Hg1 Pb1 S1 Te1 [R3m], neutral point defect Pb_Hg, 32-atom supercell, elemental reference states / PBE+D3 (remark: doubtful: it includes the strain energy of another functional's geometry) / formation energy E_f 0.00 eV
CaMgC4 [Cm], neutral Mg interstitial, 24-atom cell, from the pure elements / GGA-PBE / formation energy E_f 1.59 eV
Mo4 S3 Se3 Te2 [Pm], neutral point defect V_Se (site 2 of 3), 24-atom supercell, elemental reference states / r2SCAN+D3(BJ) / formation energy E_f 3.21 eV
Ge3Si3N8 [R3], neutral Ge-on-Si antisite, 28-atom cell, from the pure elements / PBE+D3(BJ) (remark: doubtful: it includes the strain energy of another functional's geometry) / formation energy E_f 2.31 eV
H2 Ti1 Zr1 [Pmmm], neutral point defect H_i, 32-atom supercell, elemental reference states / GGA-PBEsol / formation energy E_f -0.84 eV
Ge2 Pb1 Si1 [P-4m2], neutral point defect O_i, 32-atom supercell, elemental reference states / SevenNet-l3i5 (machine-learned potential) / formation energy E_f -2.12 eV
pyrargyrite silver orthothioantimonite, neutral point defect V_S, 28-atom supercell, elemental reference states / r²SCAN (remark: doubtful: it includes the strain energy of another functional's geometry) / formation energy E_f 1.93 eV
Co4 Ge1 Si3 [R3], neutral point defect Si_Ge, 32-atom supercell, elemental reference states / SevenNet-0 (machine-learned potential) / formation energy E_f -0.94 eV
InAl3Sb4 [Amm2], neutral Al-on-In antisite, 32-atom cell, from the pure elements / GGA-PBEsol / formation energy E_f -0.15 eV
zinc antimonate (ZnSb2O6) [P42/mnm], neutral point defect V_O (site 2 of 2), 36-atom supercell, elemental reference states / GGA-PBEsol / formation energy E_f 3.45 eV
Cu [Fm-3m], neutral Cu vacancy, 27-atom cell, from the pure elements / PW91 (remark: doubtful: it includes the strain energy of another functional's geometry) / formation energy E_f 1.07 eV [experiment: Cu (Fm-3m): vacancy formation energy = 1.17 eV (monovacancy, trapping model analysis, positron annihilation)]
β-trigermanium tetranitride, neutral point defect V_N (site 1 of 2), 28-atom simulation cell, Ge-rich chemical potentials / MACE-MPA-0 (machine-learned potential) / formation energy E_f 1.75 eV